DFT results

Zr₂WTi₂C₅ (R3̄m, No. 166), 25% unlike-species pairs, R3̄m ordering | DFT (PBEsol) | bulk modulus 274 GPa